{"compound": "single GeSe sheet adopting the SnS crystal structure", "system": "uniform polarization reversal at fixed lattice", "method": "DFT (r2SCAN)", "remark": "not checked against measurements; the gap closes away from the polar form, so it's sensitive to the k-mesh", "barrier to polarisation reversal [meV per 4-atom cell]": 500.38}